First-principles data

| Formula | Space group | System | Functional | Remark | Result |
|---|---|---|---|---|---|
| Ge-I | - | O–F complex (O_i–F_i), at the measured lattice, charge +1, atom: F with 2 Ge at 1.88 to 1.99 Å, part of the defect | PBEsol ΔSCF on r²SCAN geometries | such values missed their lab check, which had only other elements; one k-point can split like atoms by about 0.3 eV | F 1s core-level binding energy shift relative to interstitial F in charge state -1 3.43 eV |
| the gas-phase dissociative ionization e⁻ + SiMe2(nPr) → SiMe2⁺ + nPr + 2 e⁻ | - | - | ωB97M-V//ωB97X-D3(BJ) | not checked against measurements | thermodynamic threshold energy at 0 K 10.14 eV |
| methylated a-SiO2 slab modeling SiOCH, bearing 2.8 Si-CH3 groups and 1.4 OH groups per nm² | - | reaction Ru(tmm)(CO)3 → Ru(tmm)(CO)2* + CO (Ru(tmm)(CO)3 = tricarbonyl(trimethylenemethane)ruthenium), 1.45 nm² cell | optB88-vdW//r²SCAN+rVV10 | not checked against measurements; one patch of a glass that a learned potential made; the slab may have a lower form | ΔE, separated reactants → adsorbed products 0.54 eV; reaction energy from the separated reactants to the separated products 1.00 eV; byproduct desorption energy, E_des 0.46 eV |
| isolated neutral N–Zn atom pair | - | lowest electronic state found, relative to the separate atoms | scalar-relativistic PBE0 | not checked against measurements | E_int at R = 0.9 Å 47.82 eV; E_int at R = 1 Å 29.71 eV; E_int at R = 1.1 Å 18.17 eV; E_int at R = 1.2 Å 10.76 eV; E_int at R = 1.3 Å 6.148 eV; E_int at R = 1.4 Å 3.365 eV |
| dissociation of adsorbed SiCl(CH3)2 into adsorbed Si(CH3)2 and Cl on Cu(111) | - | - | harmonic transition-state theory on rev-vdW-DF2 | this method missed its lab check on barriers | log10 of the rate constant of the forward reaction in s⁻¹ at 200 °C 10.6; log10 of the rate constant of the forward reaction in s⁻¹ at 300 °C 11.1; log10 of the rate constant of the forward reaction in s⁻¹ at 400 °C 11.4; log₁₀(k_−1/s⁻¹), reverse step, per site with θ = 1 for each reacting adsorbate, T = 300 °C 11.8 |
| SnO2 (P42/mnm) with Ta on 3.12% of the Sn sites (8.6×10²⁰ cm⁻³) | - | periodic array of neutral dopants, at the undoped r2SCAN lattice, no spin-orbit coupling | HSE06 on r²SCAN geometries | not checked against measurements | electron–dopant coupling strength (RMS matrix element × cell volume, Δk = 0.66 Å⁻¹, 1.28 eV from the CB edge) 20 eV Å³ |
| β-Si3N4 | - | N vacancy, on the N site with 3 Si neighbours at a mean 1.73 Å, net spin 0 μB at charge +3 and 1 μB at charge +2 | HISS | one charge is never the lowest (negative U); such barriers missed their lab check, and real ones can be far lower | Marcus barrier for conduction-band electron capture by the +3 charge state 1.18 eV; classical barrier for hole capture at charge state +2 (configuration-coordinate diagram) 0.01 eV; nonradiative hole capture barrier in the Marcus approximation, charge state +2 before capture 0.01 eV |
| monoclinic HfO2 | P21/c | C on O's site, charge +3, spin 1/2, on the O site with 3 Hf at a mean 2.08 Å, about C1 symmetry, nucleus: O with 1 C at 1.38 Å and 2 Hf at 2.20 Å, 1.38 Å from the atom with the most spin | r²SCAN on HSE06 geometries | in a test radical the isotropic part was over 25% off the all-electron value | isotropic part of the ¹⁷O hyperfine tensor -20.7 MHz; anisotropic ¹⁷O hyperfine coupling constant b (A∥ = a + 2b) -18.0 MHz |
| PtHg2 intermetallic | P4/mmm, tetragonal | - | r²SCAN + Boltzmann transport with electron-phonon scattering | this method missed its lab check on Hall coefficients for a constant mean free path; the lattice has imaginary phonons at 295 K in one or more functionals | low-field Hall coefficient R_0 for H ∥ a at T = 295 K -1.11 ×10⁻¹⁰ m³/C; ordinary weak-field Hall coefficient at 295 K with the field along the c axis (negative for electron-like carriers) 0.375 ×10⁻¹⁰ m³/C; direction-averaged initial slope dρ_H/dB of the ordinary Hall resistivity at 295 K (negative if electron-like) -0.613 ×10⁻¹⁰ m³/C; phonon-limited μ_H at 295 K (from directional averages) 6.4 cm2/V·s |
| HCl* → Cl* + H* on Ir(111) | - | - | harmonic transition-state theory on r²SCAN+rVV10//rev-vdW-DF2 | the same calculation in rev-vdW-DF2 missed its lab check on barriers | log10 of the rate constant of the forward reaction in s⁻¹ at 200 °C 11.9; log10 of the rate constant of the forward reaction in s⁻¹ at 300 °C 11.9; log10 of the rate constant of the forward reaction in s⁻¹ at 400 °C 11.8; log₁₀(k_−1/s⁻¹), reverse step, per site with θ = 1 for each reacting adsorbate, T = 300 °C 1.5; log10 of the reaction probability per gas-surface collision at 300 °C 0.0 |
| adsorbed Br atom on C-precovered Mo(110), C precoverage 8.9 × 10¹⁴ cm⁻² | - | 1.12 nm² cell | RPBE//rev-vdW-DF2 | the same calculation in rev-vdW-DF2 missed its lab check on clean surfaces; the surface itself rearranges; the layer rearranges into a lower form than its reference; the layer has a lower arrangement that the search missed; may include a further rebuilding of the surface | surface binding energy of the adsorbate, E_b (negative if bound) -3.53 eV; adsorption energy difference from the bare surface (positive if weaker) -0.08 eV |
| rutile SnO2 | - | Ag substitutional on Sn, charge +1 | DFT-r2SCAN | such values missed their lab check, which had only other elements | initial-state Sn 3d core-level binding-energy shift relative to the perfect crystal, averaged over 2 atoms 3.2 Å from the defect center 0.35 eV; initial-state Sn 3d core-level binding-energy shift relative to the perfect crystal, averaged over 3 atoms 3.7 Å from the defect center 0.32 eV |
| single Mn atom on freestanding 1H-phase WSe2 monolayer with two Se vacancies on opposite faces at nearest sites | - | where it lands | r²SCAN+rVV10 | - | Bader charge of Mn 0.56 e; Hirshfeld moment on Mn 3.80 μB; total magnetization 3 μB; nearest-neighbour Mn–W distance 2.59 Å |
| rutile (TiO2) | - | Ga substitutional on Ti, charge +1, spin 1, about Cs symmetry, nucleus: O with 2 Ti at 1.89 to 1.99 Å and 1 Ga at 1.97 Å, 2.77 Å from the atom with the most spin, mean of 2 alike | r²SCAN on HSE06 geometries | - | ¹⁷O quadrupole coupling constant -2.72 MHz; N↑ − N↓ in the atom's Voronoi cell 0.039 electrons |
| amorphous indium gallium zinc oxide with an atomic ratio of In:Ga:Zn = 2:1:2 | - | Zn atom (bonded to 4 O; 3.50 Å from the defect) at an O vacancy holding one H (charge +1; as H on metal; the missing O was bonded to 2 In and 2 Zn; nearest metals Zn at 1.8 Å, Zn at 1.9 Å, In at 2.2 Å, In at 2.6 Å and Ga at 3.4 Å) | DFT-r2SCAN | such values missed their lab check; a learned potential made the glass | ⁶⁷Zn C_Q 17.0 MHz; asymmetry η_Q of the quadrupole coupling tensor 0.63 |
| protonolysis reaction RhCl(CO)2 + (CH3)2NNH2 → Rh(CH3N(CH3)NH)(CO)2 + HCl in the gas phase | - | - | PW6B95-D3(BJ)//ωB97X-D3(BJ) | the same calculation in ωB97M-V missed its lab check on activation energies; the saddle lies below the separated products | 298 K activation enthalpy for the singlet channel measured from the separated-reactant asymptote -45.0 kJ/mol |
| isolated neutral C–Mg atom pair | - | lowest electronic state found, relative to the separate atoms | scalar-relativistic Hartree-Fock | not checked against measurements | E_int at R = 1.3 Å 8.459 eV; E_int at R = 1.4 Å 4.865 eV; E_int at R = 1.5 Å 2.395 eV; E_int at R = 1.6 Å 0.754 eV; E_int at R = 1.8 Å -0.925 eV; E_int at R = 2 Å -1.412 eV |
| Lu-substituted wurtzite GaN (8.33% cation-site substitution) | - | (0001) film at +1% biaxial strain, one quasi-random Ga44Lu4N48 cell, uniform polarization reversal through the layered hexagonal structure | HSE06 on r²SCAN+rVV10 geometries | not checked against measurements | polarization switching barrier 471.1 meV per formula unit |
| aqueous cleavage of the Si-O bond of Si(OH)3-OH by acetic acid | - | 3 further explicit waters, etchant at 1 mol/L, associative path | ωB97M-V/SMD//B3LYP-D4 | this method missed its lab check | largest free energy barrier at 25 °C measured from the reactants or any preceding minimum 68.9 kJ/mol; decadic logarithm of the Eyring–Polanyi rate per bond in s⁻¹ at 25 °C with etchant at 1 mol dm⁻³ 0.7; log_10 of the per-bond second-order Eyring rate constant (M⁻¹ s⁻¹) at 25 °C in the dilute limit 0.7 |
| aqueous cleavage of the Si-B bond of SiH2(OH)-BH3⁻ (a cluster model of boron-doped silicon) by HF | - | 3 further explicit waters, etchant at 1 mol/L, direct path with no adduct | ωB97M-V/SMD//B3LYP-D4 | this method missed its lab check | largest free energy barrier at 25 °C measured from the reactants or any preceding minimum 79.5 kJ/mol; decadic logarithm of the Eyring–Polanyi rate per bond in s⁻¹ at 25 °C with etchant at 1 mol dm⁻³ -1.1; log_10 of the per-bond second-order Eyring rate constant (M⁻¹ s⁻¹) at 25 °C in the dilute limit -1.1 |
| pristine RuAl (110) facet | - | surface Al atom (bonded to 6 Ru and 2 Al, and to F of the adsorbate; level with the adsorbate-free surface's top heavy atom; one of 2 alike) beside reacted F2 (split into 2 × F (on Al and Ru)), coverage 1.00 per nm² | r²SCAN ΔSCF on r²SCAN+rVV10 geometries | its lab check passed, but had no case like this; its calibration, in a metal, may not carry over; other products may be lower | Al 2p3/2 binding energy (referenced to the Fermi level, calibrated to one measured line) 72.32 eV |
| dissociation of adsorbed CH3C(CH3)OH into adsorbed CH3C(CH3)O and H on Ru(0001) | - | - | RPBE//rev-vdW-DF2 | not checked against measurements | ΔE of reaction with adsorbates at infinite separation -0.44 eV |
| wet-etch step in which aqueous H2O2 breaks the Si-O bond of the SiO2 cluster model Si(OH)F2-OSiH3 while keeping its own O-O bond | - | 3 further explicit waters, etchant at 1 mol/L, associative path | PBE0-D3(BJ)/SMD//B3LYP-D4 | this method missed its lab check | largest free energy barrier at 25 °C measured from the reactants or any preceding minimum 71.9 kJ/mol; decadic logarithm of the Eyring–Polanyi rate per bond in s⁻¹ at 25 °C with etchant at 1 mol dm⁻³ 0.2 |
| Mg-doped antipolar orthorhombic Pbca ZrO2 with 3.12% Mg on the cation sites and 1.56% charge-compensating O vacancies on the O sites | - | clamped to the polar phase's (111) plane at -3% biaxial strain, in its own lowest orientation, one quasi-random Zr31MgO63 cell | r²SCAN+rVV10 | not checked against measurements | energy referenced to the polar Pca21 film -21.5 meV per formula unit |